DFT results

[r2SCAN meta-GGA] chalcopyrite ZnGeP2 (I-42d), at 300 K: median mean free path of heat-carrying phonons = 510 nm, median v_g (heat carriers) = 3.3 km s⁻¹, median relaxation time τ of the heat carriers = 130 ps
[r²SCAN+U+rVV10] VMoO₅ (#85): phonon cutoff frequency = 1035 cm⁻¹, highest long-wavelength LO phonon frequency ω_LO = 1006 cm⁻¹, average phonon frequency ⟨ω⟩ = 412 cm⁻¹, Debye temp. (from avg. phonon frequency) = 791 K, width of the widest forbidden frequency range between phonon bands = 341 cm⁻¹, zero-point vibrational energy (ZPVE) = 76.7 meV/atom
[r²SCAN + spin-orbit coupling] InTaO₄ (#65), conduction-band electrons: peak relaxation-time-normalized power factor at 300 K with S at least 100 μV K⁻¹ in absolute value = 3.9 ×10¹⁰ W/(m K² s), peak relaxation-time-normalized power factor at 600 K with S at least 100 μV K⁻¹ in absolute value = 14 ×10¹⁰ W/(m K² s)
[r2SCAN meta-GGA] Ta5As4 (I4/m): average on-site IFC (Ta) = 238 N/m, average on-site IFC (As) = 177 N/m